{"compound": "Ni₄Zn₂AlGe", "space_group": "#166", "system": "(112̄0) face, treated as non-magnetic", "method": "r²SCAN", "work function [eV]": 4.85}
{"compound": "BaPd2Bi2", "space_group": "P21/m", "system": "(010) surface", "method": "r²SCAN+rVV10", "work function [eV]": 3.82}
{"compound": "Ni5Si4", "space_group": "P21/m", "system": "(201) surface, no spin", "method": "r²SCAN", "work function [eV]": 5.00}
{"compound": "Y₅Cu₄Bi₃", "space_group": "#164", "system": "(011̄2) face", "method": "r²SCAN", "work function [eV]": 3.86}
{"compound": "TiBeP", "space_group": "#194", "system": "(112̄8) face", "method": "r²SCAN", "work function [eV]": 4.06}
{"compound": "Hf₃Rh₂Bi₂", "space_group": "#139", "system": "(0 0 1) face", "method": "r²SCAN", "work function [eV]": 4.17}
{"compound": "ZrW₄Zn", "space_group": "#129", "system": "(0 0 1) face", "method": "r²SCAN", "work function [eV]": 3.89}
{"compound": "Sc₄Ag₃Zn₃", "space_group": "#123", "system": "(1 0 5) face", "method": "r²SCAN", "work function [eV]": 3.90}
{"compound": "FeIr₂", "space_group": "#71", "system": "(0 0 1) face", "method": "r²SCAN", "work function [eV]": 4.28}
{"compound": "Nb₆O", "space_group": "#70", "system": "(0 1 2) face", "method": "r²SCAN", "work function [eV]": 3.90}
{"compound": "ordered NiGe₀.₁₂₅Si₀.₈₇₅", "space_group": "#2", "system": "(1̄ 1 1) face, treated as non-magnetic", "method": "r²SCAN", "work function [eV]": 4.70}
{"compound": "YPt₂Sn", "space_group": "#194", "system": "(101̄1) face", "method": "r²SCAN", "work function [eV]": 3.38}